First-principles data

RPBE ΔSCF on r²SCAN+rVV10 geometries gives a surface Rh atom (bonded to 9 Rh, and to Cl of the adsorbate; level with the adsorbate-free surface's top heavy atom; one of 6 alike) beside reacted MoOCl4 (split into Cl2MoO (on Rh) and 2 × Cl (on Rh)) on bare Rh(111) surface (coverage 1.01 per nm²) (remark: its lab check passed, but had no case like this; other products may be lower) a Rh 3d5/2 core-level binding energy relative to E_F (calibrated against one experimental peak) of 306.92 eV and a XPS chemical shift of Rh 3d5/2 from the substrate component of -0.30 eV.